Calculated properties

With DFT (r2SCAN), we obtain for interstitial H in amorphous Sn-Zn oxide (Sn:Zn = 2:1) (charge -1, as a hydroxyl whose O is bonded to Sn at 2.13 Å, Sn at 2.13 Å, Sn at 2.52 Å, with the next O 1.83 Å from H) (remark: a learned potential made the glass; this method's wavenumbers just missed their lab check) a harmonic O-H stretch wavenumber of 3320 cm-1, a O-H bond length of 0.987 Å and a Bader charge of H of 0.62 e. Calculations on a pair made of gallium replacing zirconium and gallium replacing zirconium in m-zirconium oxide (-1 charge state, S = 1/2, symmetry close to C1) with r²SCAN on HSE06 geometries (remark: this charge is never the stable one) yield a net spin on all the Ga atoms of -0.01 electrons, a net spin on all the O atoms of 1.03 electrons and a net spin on all the Zr atoms of -0.01 electrons. With LAK on r²SCAN geometries, we obtain for a Zn atom (bonded to 4 O at 1.93 to 2.01 Å) in non-crystalline In–Ga–Zn oxide with [In]:[Ga]:[Zn] = 3:1:1 (no defects, quench #7) (remark: such values missed their lab check; a learned potential made the glass) a quadrupole coupling C_Q of ⁶⁷Zn of 13.7 MHz. Calculations on Y on Ni's site in Ni2Si [Pnma] (the lowest of the inequivalent sites) with optB86b-vdW on r²SCAN geometries (remark: not checked against measurements) yield a solution energy (against bulk Y and bulk Ni) of 1.75 eV. Calculations on the reaction 2 Co(acac)3(g) + 11 SiCl4(g) → Co2Si(s) + 10 SiCl2(g) + 9 C2H2(g) + 12 CO(g) + 24 HCl(g) (acac: acetylacetonate) with rev-vdW-DF2 (remark: this method missed its lab check, putting depositions too far uphill) yield an electronic reaction energy of 72.81 eV, a reaction free energy with each gas at 1 bar (200 °C) of 36.08 eV, a reaction free energy with each gas at 1 bar (300 °C) of 29.41 eV and a reaction free energy with each gas at 1 bar (400 °C) of 22.75 eV. Calculations on one H2 molecule in amorphous Zr2Al2O7 (at one cell's lowest site, centred 2.38 Å from the nearest atom of the undisturbed glass, closest contact H to O 2.11 Å) with r²SCAN on r²SCAN+rVV10 geometries (remark: not checked against measurements; a learned potential made the glass; for the intact gas, which may also react with the glass) yield a solution energy (from the free gas, negative if bound) of 0.24 eV. Calculations on the reaction Ru(dmbd)(CO)3* + O* → Ru(dmbd)(CO)2* + CO2* on Ru(10-15) (dmbd: 2,3-dimethylbutadiene) with harmonic transition-state theory on RPBE//rev-vdW-DF2 (remark: a bond is so stretched that an adsorbate may be little more than its pieces; the barrier may be far too high, as the path may not begin at the reactant's lowest pose; only an estimate, as no saddle converged) yield a log10 of the backward rate constant in s⁻¹ (300 °C, per site at unit coverages) of 1.6. With r²SCAN ΔSCF, we obtain for an In atom (neighbours O at 2.01, 2.07, 2.13, 2.15 and 2.30 Å; nearest metal Ga at 3.03 Å; 2.38 Å from the defect) at an O vacancy (charge +2; the missing O was bonded to 3 In and 1 Ga; nearest metals In at 2.4 Å, In at 2.5 Å, Ga at 2.7 Å, In at 2.7 Å and Ga at 3.2 Å) in a-InGaO (In:Ga = 1:1) (remark: not checked against measurements; a learned potential made the glass; the structure isn't a minimum in HSE06; without the cell's charged background, about 0.2 eV higher per unit of positive charge) a core-level In 3d binding-energy shift (relative to its element's mean in the defect-free film) of 0.19 eV.